Computed values

Q: What does PBEsol on HSE06 geometries give for a complex of nitrogen substituting for carbon and magnesium substituting for silicon (NC–MgSi) in 4H-silicon carbide in P63mc (4H polytype, charge 0, spin 1/2, on the hexagonal site of C and the quasi-cubic site of Si, about C1 symmetry, nucleus: C with 4 Si at 1.88 to 1.90 Å, 2.88 Å from the atom with the most spin, the lower in isotropic coupling's size of 2 such)?
A: The ¹³C isotropic hyperfine parameter a_iso is 7.52 MHz, the dipolar part of the ¹³C hyperfine interaction, (A∥ − A_iso)/2 is 6.03 MHz and the site spin magnetisation (Voronoi-cell integration) is 0.056 electrons.

Task: estimate the HSE06 result for a complex of a substitutional oxygen impurity and a substitutional beryllium impurity (OC–BeC) in carbon (C) in Fd-3m (charge -1, spin 1/2, about Cs symmetry, nucleus: C with 4 C at 1.54 to 1.55 Å, 2.52 Å from the atom with the most spin, mean of 2 alike).
Answer: ¹³C isotropic hyperfine parameter a_iso 11.8 MHz, dipolar part of the ¹³C hyperfine interaction, (A∥ − A_iso)/2 1.40 MHz, site spin magnetisation (Voronoi-cell integration) 0.010 electrons, net s-electron spin within the atom's projector augmented-wave sphere 0.002 electrons and p-projected spin magnetization within the atom's PAW sphere 0.006 electrons